First-principles data

When Sr4Fe3O10 (P-1) is calculated with r²SCAN+U shifted to the HSE06 gap, the refractive index at 589 nm in a direction 29° from the b axis is 1.39, the index of refraction at 589 nm along a principal axis tilted 30° from a is 1.61 and the refractive index approximately perpendicular to (001) at a wavelength of 589 nm is 2.56.
When CrRaP2O7 (P-1, No. 2) is calculated with r²SCAN+U shifted to the HSE06 gap, the refractive index at 589 nm in a direction 10° from the b axis is 1.67, the refractive index at 589 nm at 17° to the c axis is 1.68 and the index of refraction at 589 nm along a principal axis tilted 16° from a is 1.69.
We ran r²SCAN shifted to the HSE06 gap + SOC on CsPaOBr4 (C2/m) and found that its n (E ∥ b, λ = 589 nm) is 1.84, its principal refractive index at 589 nm (axis close to the bc-plane normal) is 1.95 and its refractive index at 589 nm at 9° to the c axis is 1.99.
We ran r²SCAN+rVV10 shifted to the HSE06 gap on PaPb2Cl8 (C2/m, No. 12) and found that its n (E ∥ b, λ = 589 nm) is 1.85, its index of refraction at 589 nm along a principal axis tilted 13° from a is 1.91 and its refractive index at 589 nm at 10° to the c axis is 1.95.
We ran r²SCAN+rVV10 shifted to the HSE06 gap on AlInSrTe4 (P4/nbm, No. 125) and found that its n⊥c (λ = 589 nm) is 3.12 and its RI at 589 nm (along c) is 3.52.
When PaO2Cl (Cmcm) is calculated with r²SCAN shifted to the HSE06 gap + SOC, the n (E ∥ a, λ = 589 nm) is 2.04, the n (E ∥ b, λ = 589 nm) is 2.00 and the RI at 589 nm (along c) is 2.12.
We ran r²SCAN+rVV10 shifted to the HSE06 gap on C13H13BrF3NO5 (P-1) and found that its refractive index at 589 nm in a direction 25° from the b axis is 1.53, its index of refraction at 589 nm along a principal axis tilted 30° from a is 1.70 and its refractive index at 589 nm at 21° to the c axis is 1.82.
When In2Se2S (C2/m) is calculated with r²SCAN+rVV10 shifted to the HSE06 gap, the index of refraction at 589 nm along a principal axis tilted 22° from a is 2.90, the n (E ∥ b, λ = 589 nm) is 2.97 and the refractive index at 589 nm at 24° to the c axis is 3.05.
When SnS2 (R-3m, No. 166) is calculated with r²SCAN+rVV10 shifted to the HSE06 gap, the n⊥c (λ = 589 nm) is 2.87 and the RI at 589 nm (along c) is 2.77. When SnS2 (P-3m1) is measured, the refractive index is 2.85 (in the basal plane) and the refractive index is 2.16 (along c).
We ran r²SCAN shifted to the HSE06 gap on PuNpO5 (C2/c, No. 15) and found that its refractive index at 589 nm normal to the bc plane is 2.18, its RI at 589 nm (along c) is 2.34 and its n (E ∥ b, λ = 589 nm) is 2.54.
When AgCa2SbO6 (P21/m, No. 11) is calculated with r²SCAN shifted to the HSE06 gap, the index of refraction at 589 nm along a principal axis tilted 7° from a is 1.99, the n (E ∥ b, λ = 589 nm) is 3.08 and the refractive index approximately perpendicular to (001) at a wavelength of 589 nm is 3.84.
We ran r²SCAN shifted to the HSE06 gap + SOC on BaBi6O20P4 (P-1, No. 2) and found that its refractive index at 589 nm in a direction 30° from the b axis is 2.07, its refractive index at 589 nm at 46° to the c axis is 2.12 and its refractive index at 589 nm at 49° to the c axis is 2.14.